Computed values

At the ωB97M-V/SMD//B3LYP-D4 level, the aqueous cleavage of the Si-O bond of Si-OH at a corner of the cage Si4O6, whose other corners bear H (a cluster model of SiO2) by water (helped by H3PO4) (3 further explicit waters, etchant at 1 mol/L, associative path) (remark: this method missed its lab check; the change with temperature is unreliable; a structure keeps a stray imaginary mode) shows a Δ‡G at 80 °C (greatest increase from the reactants or any preceding local minimum) of 70.6 kJ mol⁻¹, a base-10 logarithm of the per-bond Eyring rate in s⁻¹ at 80 °C and an etchant concentration of 1 mol L⁻¹ of 2.4, a Δ‡G at 160 °C (greatest increase from the reactants or any preceding local minimum) of 87.7 kJ mol⁻¹ and a base-10 logarithm of the per-bond Eyring rate in s⁻¹ at 160 °C and an etchant concentration of 1 mol L⁻¹ of 2.4.
According to ωB97M-V/SMD//B3LYP-D4, the aqueous cleavage of the Si-O bond of SiH2(SiH3)-OH (a cluster model of silicon) by OH⁻ (3 further explicit waters, etchant at 1 mol/L, associative path) (remark: this method missed its lab check; the change with temperature is unreliable) has a Δ‡G at 80 °C (greatest increase from the reactants or any preceding local minimum) of 52.1 kJ mol⁻¹ and a base-10 logarithm of the per-bond Eyring rate in s⁻¹ at 80 °C and an etchant concentration of 1 mol L⁻¹ of 5.2.
According to ωB97M-V/SMD//B3LYP-D4, the aqueous-phase Si-O bond-breaking reaction between the HF2⁻ anion and Si(OH)3-OH (2 further explicit waters, etchant at 1 mol/L, associative path) (remark: this method missed its lab check; the change with temperature is unreliable) has a Δ‡G at 80 °C (greatest increase from the reactants or any preceding local minimum) of 51.2 kJ mol⁻¹ and a base-10 logarithm of the per-bond Eyring rate in s⁻¹ at 80 °C and an etchant concentration of 1 mol L⁻¹ of 5.3.
According to ωB97M-V/SMD//B3LYP-D4, the aqueous cleavage of the Si-O bond of Si(CH2CH2CF3)(CH3)2-OSiH3 (a cluster model of a silylated oxide or low-k film) by HF with H3O⁺ (3 further explicit waters, etchant at 1 mol/L, its parts already together, direct path with no adduct) (remark: this method missed its lab check; the change with temperature is unreliable) has a Δ‡G at 80 °C (greatest increase from the reactants or any preceding local minimum) of 92.2 kJ mol⁻¹ and a per-bond log10 TST rate (rate in s⁻¹) for 1 M preassociated etchant at T = 80 °C of -0.8.
At the ωB97M-V/SMD//B3LYP-D4 level, the wet-etch step in which liquid water breaks the Si-H bond of the silicon model cluster Si(SiH3)3-H (6 further explicit waters, in pure water, direct path with no adduct) (remark: this method missed its lab check; the change with temperature is unreliable) shows a Δ‡G at 80 °C (greatest increase from the reactants or any preceding local minimum) of 151.2 kJ mol⁻¹, a log10 of the per-bond transition state theory rate in s⁻¹ at 80 °C in pure H2O of -9.5, a Δ‡G at 160 °C (greatest increase from the reactants or any preceding local minimum) of 165.3 kJ mol⁻¹ and a log10 of the per-bond transition state theory rate in s⁻¹ at 160 °C in pure H2O of -7.0.
At the ωB97M-V/SMD//B3LYP-D4 level, the aqueous cleavage of the Ta-N bond of TaO(OH)2-NHTaO(OH)2 (a cluster model of the oxidised surface of a nitride of Ta) by acid hydrolysis with H3O⁺ (3 further explicit waters, etchant at 1 mol/L, hydrolysis) (remark: this method missed its lab check; the change with temperature is unreliable; the metal has fewer neighbors than in many solids, so may react far more easily than its film; the metal may hold too few waters; ωB97M-V's barriers on metals are below measured ones; forms with a further bridge, which can be much lower, were left out) shows a Δ‡G at 80 °C (greatest increase from the reactants or any preceding local minimum) of 49.7 kJ mol⁻¹, a base-10 logarithm of the per-bond Eyring rate in s⁻¹ at 80 °C and an etchant concentration of 1 mol L⁻¹ of 5.5, a Δ‡G at 160 °C (greatest increase from the reactants or any preceding local minimum) of 51.2 kJ mol⁻¹ and a base-10 logarithm of the per-bond Eyring rate in s⁻¹ at 160 °C and an etchant concentration of 1 mol L⁻¹ of 6.8.
At the ωB97M-V/SMD//B3LYP-D4 level, aqueous-phase Si–N bond cleavage by H2O in the silicon nitride model cluster SiF3-NHSiH3 (6 further explicit waters, in pure water, associative path) (remark: this method missed its lab check; the change with temperature is unreliable; rough, as its top isn't a saddle; ωB97M-V's Si-N barriers are far below those from measured etch rates) shows a Δ‡G at 80 °C (greatest increase from the reactants or any preceding local minimum) of 34.3 kJ mol⁻¹, a log10 of the per-bond transition state theory rate in s⁻¹ at 80 °C in pure H2O of 7.8, a Δ‡G at 160 °C (greatest increase from the reactants or any preceding local minimum) of 46.7 kJ mol⁻¹ and a log10 of the per-bond transition state theory rate in s⁻¹ at 160 °C in pure H2O of 7.3.
According to ωB97M-V/SMD//B3LYP-D4, W-O bond breaking by H3PO4(aq) in WO3 modeled as a WO2(OH)-OWO2OH cluster (6 further explicit waters, etchant at 1 mol/L, a path on which the metal first binds the new group) (remark: this method missed its lab check; the change with temperature is unreliable; the vibrations don't confirm a saddle; the metal has fewer neighbors than in many solids, so may react far more easily than its film; the metal may hold too few waters; ωB97M-V's barriers on metals are below measured ones; forms with a further bridge, which can be much lower, were left out) has a Δ‡G at 80 °C (greatest increase from the reactants or any preceding local minimum) of 40.0 kJ mol⁻¹, a base-10 logarithm of the per-bond Eyring rate in s⁻¹ at 80 °C and an etchant concentration of 1 mol L⁻¹ of 7.0, a Δ‡G at 160 °C (greatest increase from the reactants or any preceding local minimum) of 41.3 kJ mol⁻¹ and a base-10 logarithm of the per-bond Eyring rate in s⁻¹ at 160 °C and an etchant concentration of 1 mol L⁻¹ of 8.0.
According to ωB97M-V/SMD//B3LYP-D4, wet-chemical oxidation of the Ge-Ge bond in the germanium model cluster Ge(GeH3)3-GeH3 by aqueous H2O2 containing HCl (3 further explicit waters, etchant at 1 mol/L, its parts already together, one-step oxidation) (remark: this method missed its lab check; the change with temperature is unreliable; probably too high, as this functional overestimates saddles with a long O-O bond; ωB97M-V's barriers for Ge and SiGe are far above those from measured etch rates) has a Δ‡G at 80 °C (greatest increase from the reactants or any preceding local minimum) of 155.5 kJ mol⁻¹ and a per-bond log10 TST rate (rate in s⁻¹) for 1 M preassociated etchant at T = 80 °C of -10.1.
According to ωB97M-V/SMD//B3LYP-D4, the aqueous cleavage of the Si-H bond of Si(CH3)3-H (a cluster model of hydrogen-rich SiC or SiCO) by F⁻ (3 further explicit waters, etchant at 1 mol/L, associative path) (remark: this method missed its lab check; the change with temperature is unreliable) has a Δ‡G at 80 °C (greatest increase from the reactants or any preceding local minimum) of 114.7 kJ mol⁻¹ and a base-10 logarithm of the per-bond Eyring rate in s⁻¹ at 80 °C and an etchant concentration of 1 mol L⁻¹ of -4.1.
At the ωB97M-V/SMD//B3LYP-D4 level, the aqueous reaction Si(NH2)2(OH)-N(SiH3)2 + H2PO4⁻ (Si–N scission, SiN_x cluster model) (3 further explicit waters, etchant at 1 mol/L, associative path) (remark: this method missed its lab check; the change with temperature is unreliable; ωB97M-V's Si-N barriers are far below those from measured etch rates) shows a Δ‡G at 80 °C (greatest increase from the reactants or any preceding local minimum) of 46.2 kJ mol⁻¹, a base-10 logarithm of the per-bond Eyring rate in s⁻¹ at 80 °C and an etchant concentration of 1 mol L⁻¹ of 6.0, a Δ‡G at 160 °C (greatest increase from the reactants or any preceding local minimum) of 63.8 kJ mol⁻¹ and a base-10 logarithm of the per-bond Eyring rate in s⁻¹ at 160 °C and an etchant concentration of 1 mol L⁻¹ of 5.3.
According to ωB97M-V/SMD//B3LYP-D4, the aqueous cleavage of the Si-O bond of Si(OH)2-O in the ring Si(OH)2O(SiH2O)3 (a cluster model of SiO2) by HF2⁻ with NH4⁺ (3 further explicit waters, etchant at 1 mol/L, its parts already together, associative path) (remark: this method missed its lab check; the change with temperature is unreliable) has a Δ‡G at 80 °C (greatest increase from the reactants or any preceding local minimum) of 55.5 kJ mol⁻¹ and a per-bond log10 TST rate (rate in s⁻¹) for 1 M preassociated etchant at T = 80 °C of 4.7.
According to ωB97M-V/SMD//B3LYP-D4, Sn-O bond breaking by H3PO4(aq) in SnO2 modeled as a Sn(OH)3-OSn(OH)3 cluster (no further explicit waters, etchant at 1 mol/L, a path on which the metal first binds the new group) (remark: this method missed its lab check; the change with temperature is unreliable; the metal has fewer neighbors than in many solids, so may react far more easily than its film; the metal may hold too few waters; ωB97M-V's barriers on metals are below measured ones; forms with a further bridge, which can be much lower, were left out) has a Δ‡G at 80 °C (greatest increase from the reactants or any preceding local minimum) of 45.1 kJ mol⁻¹, a base-10 logarithm of the per-bond Eyring rate in s⁻¹ at 80 °C and an etchant concentration of 1 mol L⁻¹ of 6.2, a Δ‡G at 160 °C (greatest increase from the reactants or any preceding local minimum) of 46.1 kJ mol⁻¹ and a base-10 logarithm of the per-bond Eyring rate in s⁻¹ at 160 °C and an etchant concentration of 1 mol L⁻¹ of 7.4.
According to ωB97M-V/SMD//B3LYP-D4, the aqueous cleavage of the Si-O bond of Si(OH)F2-OSi(OH)3 (a cluster model of SiO2) by water (helped by NH3) (3 further explicit waters, etchant at 1 mol/L, associative path) (remark: this method missed its lab check; the change with temperature is unreliable) has a Δ‡G at 80 °C (greatest increase from the reactants or any preceding local minimum) of 56.5 kJ mol⁻¹ and a base-10 logarithm of the per-bond Eyring rate in s⁻¹ at 80 °C and an etchant concentration of 1 mol L⁻¹ of 4.5.
At the ωB97M-V/SMD//B3LYP-D4 level, the aqueous cleavage of the Si-O bond of Si(OH)3-OPO(OH)2 (a cluster model of phosphosilicate glass) by two HF (3 further explicit waters, etchant at 1 mol/L, its parts already together, associative path) (remark: this method missed its lab check; the change with temperature is unreliable) shows a Δ‡G at 80 °C (greatest increase from the reactants or any preceding local minimum) of 38.6 kJ mol⁻¹ and a per-bond log10 TST rate (rate in s⁻¹) for 1 M preassociated etchant at T = 80 °C of 7.2.
According to ωB97M-V/SMD//B3LYP-D4, neutral Ge–Si bond hydrolysis in GeH2(SiH3)–SiH3 (SiGe cluster model) in water (no further explicit waters, etchant at 1 mol/L, direct path with no adduct) (remark: this method missed its lab check; the change with temperature is unreliable; ωB97M-V's barriers for Ge and SiGe are far above those from measured etch rates) has a Δ‡G at 80 °C (greatest increase from the reactants or any preceding local minimum) of 219.2 kJ mol⁻¹, a log10 of the per-bond transition state theory rate in s⁻¹ at 80 °C in pure H2O of -19.6, a Δ‡G at 160 °C (greatest increase from the reactants or any preceding local minimum) of 225.8 kJ mol⁻¹ and a log10 of the per-bond transition state theory rate in s⁻¹ at 160 °C in pure H2O of -14.3.